{"formula": "Rb3Mg2Cl7", "sg": "I4/mmm", "xc": "DFT-HSE06", "calculated least direct gap [eV]": 6.48}
{"formula": "Ca7Pt24SbO48", "sg": "Cmmm", "case": "no spin", "xc": "DFT-r2SCAN", "energy of formation [eV per atom]": -1.17}
{"formula": "BaCa2O3", "sg": "P-3m1", "xc": "r2SCAN0", "calculated band gap [eV]": 4.88}
{"formula": "orthorhombic silver aluminium oxide", "xc": "r2SCAN+rVV10", "energy of formation [eV per atom]": -2.12}
{"formula": "ZrSn2O6", "sg": "P-31m", "xc": "G0W0 from r2SCAN (with r2SCAN's spin-orbit coupling added)", "calculated least direct gap by G0W0 with spin-orbit coupling [eV]": 5.40, "calculated excess of the least direct gap over the band gap by G0W0 with spin-orbit coupling [eV]": 0.00}
{"formula": "Pd3Se2", "sg": "Cmcm", "xc": "DFT-r2SCAN", "shear modulus [GPa]": 30, "Young's modulus [GPa]": 85}
{"formula": "Hg2CdSe3", "sg": "Cc", "case": "neutral Se monovacancy, Se-rich", "xc": "r2SCAN+rVV10", "defect formation energy [eV]": 1.70}
{"formula": "CoGa14AlO24", "sg": "P1", "xc": "DFT-HSE06", "calculated band gap [eV]": 4.25}
{"formula": "Y4HfN5", "sg": "I4/m", "xc": "r2SCAN+rVV10", "bulk modulus [GPa]": 193}
{"formula": "Fe5Ga3", "sg": "Cmmm", "case": "(221) facet", "xc": "DFT-r2SCAN", "remark": "on (221), next to Fe and Ga", "barrier to splitting adsorbed N2 in r2SCAN [eV]": 2.02, "barrier to splitting gaseous N2 in r2SCAN [eV]": 1.71, "transition-state energy for splitting N2 in r2SCAN [eV]": 1.707}
{"formula": "trigonal tellurium", "sg": "P3_121", "case": "interstitial Zn", "xc": "r2SCAN+rVV10, against HSE06's band edges", "defect's donor level, below the conduction-band bottom [eV]": 0.18, "defect's deepest level, from the nearer band edge [eV]": 0.18}
{"formula": "In2AlP3", "sg": "I-4m2", "xc": "r2SCAN+rVV10", "volume [Å³ per atom]": 23.6}